Simulation summary

Formula; Space group; System; Method; Remark; Result
CdHgTe2; Cm; -; DFT (PBEsol); -; "lattice constant a 23.84 Å; lattice constant b 4.608 Å; lattice constant c 7.954 Å; density 6.867 g/cm³; mean distance to the nearest neighbour 2.812 Å; β of the conventional cell 109.3 °"
ZrTiCu2; P4mm; -; DFT-LDA; -; net magnetic moment 0.00 μB/atom
AlCu2O4Sc; P2/m, No. 10; -; WC; -; computed band gap 2.00 eV
O6PbSc2Ti; R32, No. 155; under 6 GPa; DFT-LDA; -; computed band gap 1.40 eV
ClOV; Pmmn, No. 59; (001)-plane biaxial strain: +0.75%; r2SCAN+D3(BJ); -; "longest distance from V to its first shell of neighbours 2.372 Å; strain normal to the (001) plane -0.756 %"
AsGaInN; P3m1, No. 156; -; WC; -; density of states within about 0.2 eV of the Fermi level 0.319 states/eV per atom
HfTa2Te8Zr; P2/m, No. 10; -; DFT-LDA; doubtful: it includes the strain energy of another functional's geometry; formation energy -0.53 eV/atom
O1-NiO2; P-3m1; -0.5% biaxial strain in the (0001) plane; PBE+D3(BJ); -; "lattice constant a 2.804 Å; lattice constant c 4.409 Å; density 5.016 g/cm³; mean distance to the nearest neighbour 1.877 Å; shortest distance from Ni to its first shell of neighbours 1.877 Å; longest distance from Ni to its first shell of neighbours 1.877 Å"
Ga4SSeTe2; P3m1, No. 156; ordering with P3m1 symmetry, 12% of pairs unlike; DFT-LDA; -; energy relative to the P3m1 order with 25% unlike pairs 0.132 meV/atom
ordered Si0.5Ge0.5; P3m1, No. 156; under 1 GPa; DFT (PBEsol); -; "lattice constant a 3.916 Å; lattice constant c 9.583 Å; density 3.943 g/cm³; mean distance to the nearest neighbour 2.380 Å; shortest distance from Ge to its first shell of neighbours 2.397 Å; longest distance from Ge to its first shell of neighbours 2.446 Å"
MnSb2Sr; I-4m2, No. 119; under 8 GPa; r2SCAN meta-GGA; -; "density 6.521 g/cm³; mean distance to the nearest neighbour 2.914 Å; mean distance from the Sr site to its 12 nearest neighbours 3.389 Å"
LiMnO4P; Pnma, No. 62; (001)-plane biaxial strain: +1.2%; DFT (PBE); -; "longest distance from P to its first shell of neighbours 1.574 Å; strain normal to the (001) plane -0.675 %"